Computed values

Q: What does HISS give for AlZn3 [P-1]?
A: The density of states within about 0.4 eV of the Fermi level is 0.241 states/eV per atom.

Q: What does hybrid DFT (HSE06) give for Mg5Pd3YZn3 [Imm2]?
A: The density of states within about 0.4 eV of the Fermi level is 0.328 states/eV per atom.

Task: estimate the optB88-vdW result for Au2CuGe4La2Pt [C222].
Answer: density of states within about 0.4 eV of the Fermi level 0.358 states/eV per atom

Q: What does DFT-PBEsol give for AuCo3FeTi [R3m] (remark: doubtful)?
A: The density of states within about 0.4 eV of the Fermi level is 1.032 states/eV per atom, the spin polarisation near the Fermi level is -49.14 %, the shear modulus (Hill average) is 92.76 GPa, the Young's modulus (Hill average) is 240.0 GPa, the highest zone-centre vibration of the computed cell is 369.9 cm⁻¹ and the largest spin moment on one atom is 2.277 μB.

Q: What does r2SCAN+rVV10 give for MgRh4Zn3Zr4 [I4mm] (-2.4% [001] uniaxial strain, lateral dimensions fixed)?
A: The density of states within about 0.4 eV of the Fermi level is 0.558 states/eV per atom, the energy relative to the unstrained cell is 6.509 meV/atom and the uniaxial stress, positive in tension is -5.487 GPa.

Q: What does WC give for N2NbZr [P-6] (at the lattice parameters of ZrWN2)?
A: The density of states within about 0.4 eV of the Fermi level is 0.413 states/eV per atom.

Task: estimate the DFT (LDA) result for SnGeTe2 [Pm].
Answer: density of states within about 0.4 eV of the Fermi level 0.155 states/eV per atom

Q: What does r2SCAN+rVV10 give for AgPd2Sr2 [C2/m]?
A: The density of states within about 0.4 eV of the Fermi level is 0.343 states/eV per atom.

Q: What does DFT (r2SCAN) give for Fe3MnNi2Pt6 [C2/m] (remark: not the ground state)?
A: The density of states within about 0.4 eV of the Fermi level is 0.620 states/eV per atom, the spin polarisation near the Fermi level is -53.63 %, the shear modulus (Hill average) is 91.01 GPa, the Young's modulus (Hill average) is 239.0 GPa, the highest zone-centre vibration of the computed cell is 243.0 cm⁻¹ and the largest spin moment on one atom is 4.051 μB.

Task: estimate the DFT (r2SCAN) result for HfS3Ti2 [P-62c].
Answer: density of states within about 0.4 eV of the Fermi level 0.211 states/eV per atom, highest zone-centre vibration of the computed cell 384.5 cm⁻¹ and energy of mixing from TiS and HfS in the P-6m2 structure 12.91 meV/atom

Task: estimate the HISS result for AlSbTi4 [P-1].
Answer: density of states within about 0.4 eV of the Fermi level 0.558 states/eV per atom

Task: estimate the DFT (r2SCAN) result for ordered Sn0.25Ge0.75 [Cm].
Answer: density of states within about 0.4 eV of the Fermi level 0.057 states/eV per atom

Task: estimate the r2SCAN+SOC result for V3ReW2P6 [P-31m].
Answer: density of states within about 0.4 eV of the Fermi level 0.430 states/eV per atom and energy of mixing from VWP2 and VReP2 in the P-3m1 structure -8.345 meV/atom

Q: What does r2SCAN+SOC give for Ag6Ca3In2Sr [R3m]?
A: The density of states within about 0.4 eV of the Fermi level is 0.470 states/eV per atom.

Task: estimate the DFT-PBEsol result for BaCa3Ag4Sn4 [C2].
Answer: density of states within about 0.4 eV of the Fermi level 0.341 states/eV per atom, shear modulus (Hill average) 27.63 GPa, Young's modulus (Hill average) 70.56 GPa, highest zone-centre vibration of the computed cell 173.7 cm⁻¹, energy of mixing from BaAgSn and CaAgSn in the Imm2 structure 17.96 meV/atom and Poisson's ratio (Hill average) 0.277

Q: What does r2SCAN+SOC give for Mo6Ta4TiZr [C2/m] (at a pressure of 7.5 GPa)?
A: The density of states within about 0.4 eV of the Fermi level is 0.949 states/eV per atom.

Q: What does DFT (r2SCAN) give for CoPt4Zn [P4/mmm]?
A: The density of states within about 0.4 eV of the Fermi level is 0.636 states/eV per atom, the spin polarisation near the Fermi level is -32.92 % and the largest spin moment on one atom is 2.253 μB.

Task: estimate the PBEsol+SOC result for CrMoPt4 [P4/mmm].
Answer: density of states within about 0.4 eV of the Fermi level 0.875 states/eV per atom

Q: What does vdW-DF-C09 give for Cd3Sc4Sn4Zn [Imm2]?
A: The density of states within about 0.4 eV of the Fermi level is 0.461 states/eV per atom.

Q: What does WC give for ordered Zr0.25Ti0.75Se2 [R-3m]?
A: The density of states within about 0.4 eV of the Fermi level is 0.298 states/eV per atom.

Q: What does DFT (r2SCAN) give for AlCuNb4 [I422]?
A: The density of states within about 0.4 eV of the Fermi level is 0.850 states/eV per atom and the highest zone-centre vibration of the computed cell is 404.1 cm⁻¹.

Q: What does DFT (LDA) give for PbGe5P6 [Cm]?
A: The density of states within about 0.4 eV of the Fermi level is 0.112 states/eV per atom.

Task: estimate the DFT-PBEsol result for Ca8GeP2Sn [I4/mmm] (at a pressure of 1 GPa).
Answer: density of states within about 0.4 eV of the Fermi level 0.388 states/eV per atom

Task: estimate the hybrid DFT (HSE06) result for Ni4Pd [I4/m] (remark: doubtful: it relaxed to a cell whose proportions differ from the given one's by over 8%).
Answer: density of states within about 0.4 eV of the Fermi level 0.399 states/eV per atom, spin polarisation near the Fermi level -44.05 % and largest spin moment on one atom 0.956 μB